{"compound": "In2PAs", "space_group": "P-6m2", "system": "(11-20) surface, 7.7 Å film", "method": "HSE06 hybrid DFT", "remark": "doubtful", "density of states within about 0.2 eV of the Fermi level [states/eV per atom]": 0.278}
{"compound": "VSnO₂", "space_group": "R3̄m, No. 166", "method": "HSE06 hybrid DFT", "density of states within about 0.2 eV of the Fermi level [states/eV per atom]": 0.095, "spin polarisation near the Fermi level [%]": 9.03, "largest spin moment on one atom [μB]": 1.690}
{"compound": "Ta2Ru3Al", "space_group": "P4/mmm", "method": "r2SCAN+SOC", "density of states within about 0.2 eV of the Fermi level [states/eV per atom]": 0.759}
{"compound": "Mg5TiIr6", "space_group": "Immm", "system": "(001) surface, 19.5 Å film", "method": "HISS", "density of states within about 0.2 eV of the Fermi level [states/eV per atom]": 0.280}